{"formula": "Zn7Sr2", "sg": "R-3m, rhombohedral", "xc": "r2SCAN meta-GGA", "formation energy per atom [eV/atom]": -0.21}
{"formula": "lanthanum trialuminide", "sg": "P63/mmc, hexagonal", "xc": "r2SCAN meta-GGA", "formation energy per atom [eV/atom]": -0.43}
{"formula": "Zn15Co2La2", "sg": "R-3m, rhombohedral", "xc": "r2SCAN meta-GGA", "formation energy per atom [eV/atom]": -0.23}
{"formula": "Nb10Ge6P", "sg": "P-31m, trigonal", "xc": "r2SCAN meta-GGA", "formation energy per atom [eV/atom]": -0.63}
{"formula": "MnPt3Te8", "sg": "R-3m", "xc": "r2SCAN+rVV10", "formation energy per atom [eV/atom]": -0.38}
{"formula": "ordered Rb0.5K0.5AlBr4", "sg": "R-3, rhombohedral", "xc": "r2SCAN+rVV10", "formation energy per atom [eV/atom]": -1.57}
{"formula": "Sc3CuO", "sg": "Pm-3m", "xc": "r2SCAN meta-GGA", "formation energy per atom [eV/atom]": -1.37}
{"formula": "CrHf6Te2", "sg": "P-62m, hexagonal", "xc": "r2SCAN meta-GGA", "formation energy per atom [eV/atom]": -0.32}
{"formula": "Zn2Pt3Ni", "sg": "P4/mmm, tetragonal", "xc": "r2SCAN meta-GGA", "formation energy per atom [eV/atom]": -0.42}
{"formula": "Cr2FeIr3", "sg": "Cmmm", "xc": "r2SCAN meta-GGA", "formation energy per atom [eV/atom]": -0.25}
{"formula": "Sr2CaGeO", "sg": "P4/mmm", "xc": "r2SCAN meta-GGA", "formation energy per atom [eV/atom]": -1.61}
{"formula": "PuCuBaSe4", "sg": "P21/m, monoclinic", "xc": "r2SCAN+rVV10", "formation energy per atom [eV/atom]": -1.47}
{"formula": "InLa2Si", "sg": "Amm2, orthorhombic", "xc": "r2SCAN meta-GGA", "formation energy per atom [eV/atom]": -0.71}
{"formula": "GdSO3F", "sg": "P21/m, monoclinic", "xc": "r2SCAN meta-GGA", "formation energy per atom [eV/atom]": -2.71}
{"formula": "CoCrSi", "sg": "Pnma, orthorhombic", "xc": "r2SCAN meta-GGA", "formation energy per atom [eV/atom]": -0.38}
{"formula": "HgPdBr6", "sg": "C2/m", "xc": "r2SCAN+rVV10", "formation energy per atom [eV/atom]": -0.32}
{"formula": "IrTaB3", "sg": "Cmcm, orthorhombic", "xc": "r2SCAN meta-GGA", "formation energy per atom [eV/atom]": -0.48}
{"formula": "Zn2Ru2Cr", "sg": "I4/mmm, tetragonal", "xc": "r2SCAN meta-GGA", "formation energy per atom [eV/atom]": 0.01}
{"formula": "Y6AsP2Se3", "sg": "C2/m, monoclinic", "xc": "r2SCAN meta-GGA", "formation energy per atom [eV/atom]": -2.03}
{"formula": "IrNb2B2", "sg": "P4/mbm, tetragonal", "xc": "r2SCAN meta-GGA", "formation energy per atom [eV/atom]": -0.74}
{"formula": "CaMg14Zr", "sg": "P4/mmm", "xc": "r2SCAN meta-GGA", "formation energy per atom [eV/atom]": 0.02}
{"formula": "AlAuS2", "sg": "C2/c, monoclinic", "xc": "r2SCAN+rVV10", "formation energy per atom [eV/atom]": -0.69}
{"formula": "Mo13Cr3", "sg": "Amm2", "xc": "r2SCAN meta-GGA", "formation energy per atom [eV/atom]": 0.09}
{"formula": "AgHIBr", "sg": "R3m, rhombohedral", "xc": "r2SCAN+rVV10", "formation energy per atom [eV/atom]": -0.18}